Calculated properties

Formula & System & Theory & Remark & Result \\
\hline
a-SiO₂ with a low mass density & reaction Si-O + H2 → Si-H + H-O of one molecule with one Si-O bond, at the saddle point for breaking a typical 1.61 Å bond between the Si under attack (4 O neighbors) and the leaving O (2 Si neighbors, bond angle 125°) & r2SCAN+rVV10 & the glass is a bond-switching model; leaves out any barrier to the bond's final parting & imaginary vibrational frequency with the remaining glass atoms frozen 1057 cm-1; Si(attacked)–O(leaving) distance 1.77 angstrom; distance of the molecule's attacking hydrogen atom from the attacked silicon atom 1.63 angstrom; distance of the transferred hydrogen from the incoming molecule's attacking hydrogen 1.18 angstrom; leaving O–transferred H separation 1.13 angstrom \\
unsupported (001) nanosheet comprising 6 cationic layers of antipolar Pbca-Hf₀.₅Zr₀.₅O₂ & indices based on a 10.0 × 5.2 × 5.1 Å cell, Hf/Zr alternating planes, bare surfaces, 2 Gd at Hf sites with 1 V_O per 53 Å² cell, dopants in the central layers & r2SCAN on r2SCAN+rVV10 geometries & not checked against measurements; the doped film is only metastable; includes a rearrangement of a face & doping reaction energy (reactant: bixbyite Gd₂O₃, by-product: monoclinic HfO₂) 0.276 eV per Gd; size of the change in the vacuum-level discontinuity caused by doping 0.50 eV \\
interstitial H near the pseudomorphic In₀.₅Ga₀.₅P/GaAs(001) interface & 0.4 Å into GaAs from interface 1, bonded to 1 P in charge state +1 and to 1 Ga in charge state -1 & HSE06 hybrid DFT & one site in one model; this method missed its lab check & isotropic HFCC (115In) of the atom with the largest spin population, charge state 0 2623.0 MHz \\
α-Al₂O₃ & aluminum-site tantalum, charge -1, spin 3/2, about C3 symmetry, nucleus: O with 3 Al at 1.79 to 1.92 Å and 1 Ta at 2.11 Å, 2.11 Å from the atom with the most spin, mean of 3 alike & DD-PBE0 on HSE06 geometries & - & ¹⁷O hyperfine coupling (Axx + Ayy + Azz)/3 0.48 MHz; anisotropic part b of the ¹⁷O hyperfine interaction (A∥ = a_iso + 2b) 2.03 MHz; quadrupolar coupling constant χ of oxygen-17 2.19 MHz; site spin magnetisation (Voronoi-cell integration) 0.134 electrons \\
layered hexagonal (held flat) GaN with Ca on 16.7% of the cation sites and Hf on 16.7% of the cation sites & clamped to the wurtzite phase's (0001) plane at 0% biaxial strain, one quasi-random Ga32Ca8Hf8N48 cell & r2SCAN+rVV10 & the same calculation in HSE06 missed its lab check & calculated band gap Eg (counting any defect levels) 1.96 eV \\
B1 MgO & magnesium-site boron complexed with an oxygen vacancy defect, charge +1, Cs symmetry, local vibrational mode: the 2nd highest of 2 & PBEsol at r2SCAN's lattice & its lab check passed, but had no case like this & harmonic vibrational wavenumber 926 cm-1 \\
amorphous InGaZnO₄ with a low mass density of 5.53 g cm⁻³ & O atom (neighbours Ga at 1.85 Å (which has 4 O), Ga at 1.89 Å (4 O), Zn at 2.03 Å (4 O); 2.53 Å from the defect) at an O vacancy (charge +2; the missing O was bonded to 1 In, 1 Ga and 1 Zn; nearest metals Zn at 2.4 Å, In at 2.5 Å, Ga at 2.7 Å, Zn at 3.0 Å and In at 3.2 Å) & r2SCAN with half a core hole & such values missed their lab check; a learned potential made the glass & chemical shift of the O K absorption edge onset vs. the same atom with the defect absent 0.11 eV; O K-edge NEXAFS centroid shift referenced to the same atom without the defect -0.26 eV \\
Ta(NtBu)(NEt2)3 adsorbed on hydroxylated rutile SnO2(110), with 4.7 terminal OH and 4.7 bridging OH per nm² & coverage 0.58 per nm², reacted: TaC16H40N4 (with H from the surface, on O) & RPBE-D3//r2SCAN+rVV10 & not checked against measurements; depends on the slab's thickness; other products may be lower & reactive chemisorption energy, gas-phase reference (negative = exothermic) -1.82 eV \\
baddeleyite (ZrO₂) & zirconium-site niobium, charge -1, spin 1, about C1 symmetry, nucleus: O with 3 Zr at 2.15 to 2.22 Å and 1 Nb at 2.28 Å, 2.28 Å from the atom with the most spin & PBEsol on HSE06 geometries & - & ¹⁷O hyperfine coupling (Axx + Ayy + Azz)/3 0.95 MHz; anisotropic part b of the ¹⁷O hyperfine interaction (A∥ = a_iso + 2b) 1.55 MHz; quadrupolar coupling constant χ of oxygen-17 0.59 MHz; site spin magnetisation (Voronoi-cell integration) 0.049 electrons \\
rutile GeO₂ & germanium-site antimony complexed with a germanium vacancy defect, charge -2, spin 1/2, about C1 symmetry, nucleus: O with 2 Ge at 1.77 to 1.78 Å, 2.94 Å from the atom with the most spin & DD-PBE0 on HSE06 geometries & - & ¹⁷O hyperfine coupling (Axx + Ayy + Azz)/3 -6.61 MHz; anisotropic part b of the ¹⁷O hyperfine interaction (A∥ = a_iso + 2b) -2.95 MHz; site spin magnetisation (Voronoi-cell integration) 0.016 electrons \\
gaseous In(NH2)2 & name: diamidoindium & binary-encounter-Bethe (BEB) theory on Hartree-Fock orbitals with an ωB97M-V threshold & this method missed its lab check & maximum total electron ionization cross section σ_max 9.40 Å² \\
O monovacancy close to the am-SiO₂/beta-Ga₂O₃(010) heterointerface & 0.8 Å into the β-Ga2O3 from interface 1, at a site bonded to 2 Ga + 1 Si & r2SCAN meta-GGA & one site in one model; includes a wider rearrangement of the stack; the same calculation in HSE06 missed its lab check & Hubbard U of the defect level, U_eff, with q = +1 as the middle charge state -0.27 eV \\